Computed values

CCCC* → 2 C2* on Al/Sc-terminated Al3Sc(111) by RPBE//rev-vdW-DF2 (remark: not checked against measurements; the surface itself rearranges) => energy change of the surface reaction, each species adsorbed on its own -0.21 eV
a-InGaZnO (In:Ga:Zn = 3:1:2), In atom (bonded to 5 O at 2.08 to 2.19 Å), quenched sample no. 1, free of defects by r²SCAN with semicore states (remark: such values missed their lab check, which had only other elements; a learned potential made the glass) => ¹¹⁵In quadrupole coupling C_Q (eQV_zz/h) 318 MHz
monoclinic (P21/c) HfO2 with Sr on 3.12% of the cation sites and compensating vacancies on 1.56% of the O sites, clamped to the polar phase's (001) plane at 0% biaxial strain, in its own lowest orientation, one quasi-random Hf31SrO63 cell by r²SCAN+rVV10 (remark: not checked against measurements) => shortest cell edge in the pseudocubic setting 5.022 Å, intermediate pseudocubic lattice constant 5.243 Å, largest of the three pseudocubic cell lengths 5.259 Å
TiN(100) (bare) versus OH-terminated a-SiO2 at 4.1 per nm², initial uptake of MoCl5 after the inhibitor pyridine (100 Pa; a full layer wherever it stays), gas-phase precursor at a pressure of 10 Pa by transition-state theory on r²SCAN+rVV10 (no better than guessing on published processes) (remark: this method missed its lab check on sticking probabilities; first steps on ideal surfaces, not a film's selectivity; one patch of a glass that a learned potential made; the limits are for a further step that takes 1 s or no time; the slab has a lower form; this approach missed its lab check on selectivity; uptake on SiO2 may be too low; uptake on TiN(100) may be too high) => lower bound on log10 of the TiN(100):SiO2 uptake-rate ratio at 550 °C 0.9, upper bound on log10(r_TiN(100)/r_SiO2) at 550 °C 2.2
Ge–O bond cleavage in Ge(OH)3-OGe(OH)3 (a cluster model of GeO2) by H2PO4⁻ in aqueous solution, plus 3 explicit H2O, etchant conc. 1 M, proceeding associatively on a path other than the lowest found by PBE0-D3(BJ)/SMD//B3LYP-D4 (remark: this method missed its lab check) => Gibbs energy of activation at 25 °C taken as the largest increase from the reactants or any preceding minimum 47.2 kJ/mol
gas-phase dissociative electron attachment e⁻ + Cu(acac)(CNMe) → Cu(CNMe) + acac⁻, CNMe: methyl isocyanide, acac: acetylacetonato by B2GP-PLYP-D3(BJ)//ωB97X-D3(BJ) (remark: not checked against measurements) => 0 K thermochemical limit for the reaction 1.86 eV
gas-phase dissociation TaCl3(NEtMe) → TaCl3 + NEtMe by r²SCAN-D4//ωB97X-D3(BJ) (remark: not checked against measurements; a ground state's spin is unsure) => energy required to break the bond at T = 0 K 3.71 eV
clean tungsten (110) surface, bis(ethylbenzene)molybdenum adsorbed on a full inhibitor layer of bis(dimethylamino)dimethylsilane (bound by SiMe2(NMe2)2 → SiC4H12N* + C2H6N*; 1.3 per nm²), less one molecule per cell,, 1.48 nm² of surface per supercell by transition-state theory on optB88-vdW//r²SCAN+rVV10 (remark: not checked against measurements; a structure isn't fully relaxed; crowded by its periodic images; with estimated vibrations) => Arrhenius activation energy of molecular desorption at 250 °C 2.84 eV, log10(k_des/s⁻¹) for molecular desorption at 150 °C -13.9, log10(k_des/s⁻¹) for molecular desorption at 250 °C -7.4, log10(k_des/s⁻¹) for molecular desorption at 350 °C -3.1
wurtzite ZnO with Be on 16.7% of the cation sites, stress-free, one quasi-random Zn40Be8O48 cell by r²SCAN+rVV10 (remark: not checked against measurements) => longitudinal sound velocity v33^D 6.87 km s⁻¹
excess Zn atom dissolved in methylated organosilicate (SiCOH), one –CH3 per Si, Fermi energy at midgap by DD-PBE0 on r²SCAN geometries (remark: not checked against measurements; the glass is a bond-switching model; no lower charge was tried) => energetically favored charge state 0.00 e
the aqueous conversion of [TiCl(OH)3(H2O)2] (distorted octahedral, singlet) to [TiCl(OH)3(H2O)] (trigonal bipyramidal, singlet), balanced by liquid water by r²SCAN-D4/SMD//B3LYP-D4 with no outer waters (remark: not checked against measurements) => standard Gibbs free energy change at 25 °C 4.9 kJ/mol
β-Si3N4(0001) surface with 6.0 NH2 and 6.0 NH groups per nm², surface N atom (bonded to H and Si, and to Si of the adsorbate; donating an H bond to N; level with the adsorbate-free surface's top heavy atom) beside the adsorbed product of the step N-H* + SiH2(NEt2)2 → N-SiH2(NEt2)* + HNEt2, surface coverage 0.67 nm⁻² by r²SCAN ΔSCF on r²SCAN+rVV10 geometries (remark: its lab check passed, but had no case like this; the product may have lower forms) => N 1s core-electron binding energy (CEBE) from the adsorbate-free substrate's vacuum level on a scale anchored to one measured line 401.42 eV, ΔBE(N 1s) vs. the substrate peak 1.00 eV, N 1s core-level shift excluding final-state screening, relative to the same line of the substrate 0.57 eV, final-state contribution to the N 1s core-level shift relative to the substrate peak 0.43 eV
amorphous HfO2 surface bearing 6.7 OH groups per nm², reaction O-H* + HfI4 → O-HfI3* + HI at a full inhibitor layer of aniline (bound by aniline + OH* → C6H6N* + H2O; 4.2 per nm²), less one molecule per cell,, in-plane cell area 1.19 nm², pressure of the gas 10 Pa by transition-state theory on HSE06-D3(BJ)//r²SCAN+rVV10 (remark: not checked against measurements; one patch of a glass that a learned potential made; with estimated vibrations) => log10[k(250 °C)/s⁻¹] for the adsorbed precursor state reacting 6.2
clean ruthenium (0001) surface, reaction Ru(chd)(CO)3 → C9H7O3Ru* + H* (by C-H scission; Ru(chd)(CO)3 = tricarbonyl(1,3-cyclohexadiene)ruthenium) at a full inhibitor layer of butanal (bound by butanal → C4H7O* + ½ H2; 3.8 per nm²), in-plane cell area 1.57 nm², pressure of the gas 10 Pa by transition-state theory on optB88-vdW//r²SCAN+rVV10 (remark: not checked against measurements; the inhibitors move aside, over an unknown barrier; with estimated vibrations) => log10[k(250 °C)/s⁻¹] for the adsorbed precursor state reacting -0.2
amorphous indium gallium zinc oxide (In:Ga:Zn = 2:1:3 in atomic ratio) with interstitial oxygen, at a site where it rests at charge 0 as a peroxide ion, with O bonded to Zn at 2.14 Å, In at 2.27 Å, In at 2.34 Å, and O bonded to Zn at 2.06 Å, Zn at 2.07 Å, Ga at 2.23 Å, Fermi level at the conduction band minimum, against ½O2 by HISS (remark: a learned potential made the glass; not checked against measurements, and a related check on crystals missed; one site in one model; includes a lasting rearrangement of the glass) => E^f (q = -2) -1.38 eV
SiH3(NMe2) adsorbed on Ge(100)-(2×1), with one H on each dimer atom, associative (non-dissociative) adsorption at 0.78 nm⁻² by HSE06-D3//r²SCAN+rVV10 (remark: not checked against measurements) => adsorption energy (negative if bound) -0.50 eV
HCl/Si0.5Ge0.5(100) with OH bonded to the dimer Si and H bonded to the dimer Ge, alternating from side to side along the row, associative (non-dissociative) adsorption at 0.82 nm⁻² by r²SCAN+rVV10 (remark: one random arrangement of the alloy) => min. d(H···O), H-bond with the adsorbed molecule's Cl-H as the donor 1.67 Å, largest change in Cl-H bond length on adsorption 0.049 Å
α-alumina, Nb_Al defect by DFT (r2SCAN) => nearest-neighbour Nb–O distance, charge state +1 1.90 Å, Nb dopant offset from the lattice site at q = +1 0.10 Å, nearest-neighbour Nb–O distance, charge state 0 2.04 Å, Nb dopant offset from the lattice site at q = 0 0.10 Å, nearest-neighbour Nb–O distance, charge state -1 2.11 Å, Nb dopant offset from the lattice site at q = -1 0.04 Å
amorphous In-Zn oxide (In:Zn = 5:1) by DFT (r2SCAN) (remark: a learned potential made the glass) => percentage of In atoms with coordination number 4 3 %, percentage of In atoms with coordination number 5 44 %, percentage of In atoms with coordination number 6 52 %, percentage of In atoms with coordination number 7 0 %
wurtzite indium nitride, As_N defect by hybrid DFT (HSE06) => nearest-neighbour As–In distance, charge state +1 2.51 Å, As dopant offset from the lattice site at q = +1 0.12 Å, nearest-neighbour As–In distance, charge state 0 2.47 Å, As dopant offset from the lattice site at q = 0 0.09 Å
aqueous conversion of [Ca(HPO4)(H2O)7] (dodecahedral, singlet, ligand bound by 1 phosphoryl O, protonated at phosphoryl O) to [Ca(HPO4)(H2O)6] (pentagonal bipyramidal, singlet, ligand bound by 1 phosphoryl O, protonated at phosphoryl O), balanced by liquid water; ligand, in any protonation state: phosphate by LC-ωPBE-D3(BJ)/SMD//B3LYP-D4 with no outer waters (remark: not checked against measurements) => standard Gibbs free energy change at 25 °C -9.6 kJ/mol
the gas-phase reaction AsCl2(NEt2) → AsCl2 + NEt2 by a collision-limit estimate on PBE0-D3(BJ) (remark: not checked against measurements) => common logarithm of an upper bound on the high-pressure-limit rate constant in s⁻¹ at 200 °C -6.4, common logarithm of an upper bound on the high-pressure-limit rate constant in s⁻¹ at 300 °C -1.8, common logarithm of an upper bound on the high-pressure-limit rate constant in s⁻¹ at 400 °C 1.4
SrHfO3 (perovskite, 8 f.u.) with Hf-for-Sr substitution (×1) and Sr vacancy (×1), lowest arrangement found, stress-free, space group Pmm2, pseudocubic axes a ≤ b ≤ c by DFT (PBEsol) (remark: not checked against measurements; includes local shifts around the defects) => mean Hf polar displacement ⟨ua⟩ 0.000 Å, b component of the average Hf polar displacement 0.000 Å, average Hf polar off-centering along c 0.096 Å, formal-charge ionic polarization 11.6 μC/cm²
the gas-phase ion-pair formation e⁻ + AlHI → AlI⁺ + H⁻ + e⁻ by PBE0-D3(BJ)//ωB97X-D3(BJ) (remark: not checked against measurements) => 0 K thermochemical limit for the reaction 9.65 eV